Calculated properties

* Sc₃CoGe₂ (scandium cobalt germanide) in Pnma, (100) face: DFT-r2SCAN vacuum work function 3.78 eV
* Ti₂ZnO (titanium zinc oxide) in Cmcm, (150) face: DFT-r2SCAN vacuum work function 3.41 eV
* Mg2OsCu3 in R-3m, (02-21) surface: DFT-r2SCAN vacuum work function 4.19 eV
* intermetallic LiPd₃(111) slab in Pm-3m: DFT-r2SCAN vacuum work function 4.64 eV
* intermetallic NaAu₄Cd₂(111) slab in I4/mmm: DFT-r2SCAN vacuum work function 4.16 eV
* SrTi2As2O in P4/mmm, (001) surface: DFT-r2SCAN vacuum work function 1.70 eV
* Ti4VGe3 in I4/mcm, (101) surface: DFT-r2SCAN vacuum work function 3.94 eV
* YZrBi in I4/mmm, (001) surface: r2SCAN+rVV10 vacuum work function 2.54 eV
* intermetallic Hf₂Be₂Tl(301) slab in P4/mbm: DFT-r2SCAN vacuum work function 3.93 eV
* intermetallic ZrMoMn(010) slab in Cmcm: DFT-r2SCAN vacuum work function 3.84 eV
* Sc₃AlO (scandium aluminum oxide) in Pm-3m, (111) face: DFT-r2SCAN vacuum work function 4.04 eV
* A15 Mo3Ga in Pm-3n, (111) surface: DFT-r2SCAN vacuum work function 4.11 eV
* Sc7Ir2S2 in Imm2, (010) surface: r2SCAN+rVV10 vacuum work function 3.51 eV
* intermetallic MgZnGa(31-2) slab in C2/m: DFT-r2SCAN vacuum work function 3.99 eV
* HoCo4Ni in P-6m2, (11-20) surface: DFT-r2SCAN vacuum work function 3.95 eV
* Hf₄ON(20-1) slab in P2/m: r2SCAN+rVV10 vacuum work function 3.94 eV